Computed values

amorphous InGaZnO4 of low density (5.53 g/cm³), O atom (bonded to 1 Ga and 2 Zn; 3.29 Å from the defect) at an O vacancy holding two H (charge 0; as two H on metals; the missing O was bonded to 1 Ga and 2 Zn; nearest metals Zn at 1.7 Å, Ga at 2.2 Å, Zn at 2.6 Å, Zn at 3.3 Å and Ga at 3.7 Å) by LAK on r2SCAN geometries (remark: such values missed their lab check; a learned potential made the glass; includes a lasting rearrangement of the glass) → oxygen-17 quadrupolar coupling C_Q 5.35 MHz